A two-dimensional structure of S1 Sb4 Se1 Te4 (space group Pm) (1 layer) was studied in PBE+D3(BJ) (remark: doubtful), where its EA equals 4.7 eV.